Formula	Space group	Case	Theory	Remark	Result
Mo$_3$Nb$_3$Pt$_2$	#155	-	BLYP	doubtful: it includes the strain energy of another functional's geometry	ΔH$_f$ -0.25 eV per atom
ordered YBr$_2$I$_{0.5}$Cl$_{0.5}$	#8	-	r2SCAN+D3(BJ)	doubtful	average electron effective mass 1.03 mₑ
NaLiAu2F8	C2/m	-	HSE06 hybrid DFT	-	volume 14.8 Å³/atom
PdGe	#198	under an applied pressure of 5 GPa	HSE06 hybrid DFT	without LO-TO splitting	top zone-centre optical mode 191 1/cm
TiAuIn2	P4/mmm	-	PBEsol+DMFT	-	largest local d moment surviving at long times in the paramagnet 0.274 μ_B; largest instantaneous d-shell magnetic moment 1.714 μ_B; m*/m$_{band}$ 1.239
KCuC$_2$	#123	-	DFT (PBEsol)	-	B$_0$ 35 GPa
K$_2$TiNbO$_6$	#225	-	MVS	-	near-Fermi-level density of states (DOS, window half-width ≈ 0.2 eV) 0.464 states/eV per atom
TeAsI	P3m1	-	DD-RSH-CAM	-	theoretical VBM–CBM gap 1.34 eV